First-principles data

Task: estimate the r2SCAN+rVV10 result for BaYInTe4 [Pnma].
Answer: net moment 0.0 μB per atom